DFT results

1. tetragonal Ba-Pt-Cu-Ga compound Ba2Pt4CuGa3 (P-4m2, no. 115): r²SCAN ε″ (interband, 0.5 eV) 73, ε″ (interband, 0.75 eV) 38, ε″ (interband, 1 eV) 36, ε″ (interband, 1.25 eV) 22, ε″ (interband, 1.5 eV) 16, ε″ (interband, 2 eV) 14
2. rhombohedral Cs2PaTe3O12 (R-3m, no. 166): r²SCAN ε″ (interband, 3 eV) 1.4, ε″ (interband, 5 eV) 2.0
3. tetragonal magnesium platinum antimonide (MgPt5Sb) (P4/mmm, no. 123): r²SCAN ε″ (interband, 3 eV) 12, ε″ (interband, 5 eV) 5.6
4. tetragonal magnesium scandium sulfide (Mg4ScS5) (I4/mmm, no. 139): r²SCAN ε″ (interband, 3 eV) 0.96, ε″ (interband, 5 eV) 3.8
5. tetragonal Fe-Ni compound Fe3Ni (P4/mmm, no. 123): r²SCAN ε″ (interband, 0.5 eV) 38, ε″ (interband, 0.75 eV) 38, ε″ (interband, 1 eV) 39, ε″ (interband, 1.25 eV) 24, ε″ (interband, 1.5 eV) 22, ε″ (interband, 2 eV) 16
6. Ni2P (Pnma): r²SCAN ε″ (interband, 0.5 eV) 55, ε″ (interband, 0.75 eV) 23, ε″ (interband, 1 eV) 21, ε″ (interband, 1.25 eV) 23, ε″ (interband, 1.5 eV) 21, ε″ (interband, 2 eV) 17
7. orthorhombic Ba-In-Sn compound Ba3In9Sn2 (Immm, no. 71): r²SCAN ε″ (interband, 3 eV) 13, ε″ (interband, 5 eV) 3.8
8. CaReN2 (P4/mmm): r²SCAN ε″ (interband, 0.5 eV) 15, ε″ (interband, 0.75 eV) 7.3, ε″ (interband, 1 eV) 8.2, ε″ (interband, 1.25 eV) 9.4, ε″ (interband, 1.5 eV) 5.7, ε″ (interband, 2 eV) 14
9. tetragonal Nb-Pd-Sn compound NbPd6Sn (P4/mmm, no. 123): r²SCAN ε″ (interband, 3 eV) 18, ε″ (interband, 5 eV) 6.9
10. C15 UOs2: r²SCAN ε″ (interband, 3 eV) 22, ε″ (interband, 5 eV) 12
11. tetragonal Ti-Zn compound Ti3Zn2 (I4/mmm, no. 139): r²SCAN ε″ (interband, 0.5 eV) 45, ε″ (interband, 0.75 eV) 34, ε″ (interband, 1 eV) 37, ε″ (interband, 1.25 eV) 34, ε″ (interband, 1.5 eV) 29, ε″ (interband, 2 eV) 22
12. La2Rh4PtAs3 (P-4m2): r²SCAN ε″ (interband, 3 eV) 12, ε″ (interband, 5 eV) 9.1
13. monoclinic scandium palladium germanide (Sc3PdGe3) (C2/m, no. 12): r²SCAN ε″ (interband, 3 eV) 13, ε″ (interband, 5 eV) 10
14. La3Ni2Pd2Si4 (Immm): r²SCAN ε″ (interband, 3 eV) 11, ε″ (interband, 5 eV) 8.1
15. hexagonal YTh2B6C3 (P6/mmm, no. 191): r²SCAN ε″ (interband, 0.5 eV) 14, ε″ (interband, 0.75 eV) 19, ε″ (interband, 1 eV) 21, ε″ (interband, 1.25 eV) 19, ε″ (interband, 1.5 eV) 15, ε″ (interband, 2 eV) 13
16. rhombohedral cesium tantalum sulfide (CsTa4S8) (R-3m, no. 166): r2SCAN+rVV10 ε″ (interband, 3 eV) 1.7, ε″ (interband, 5 eV) 3.6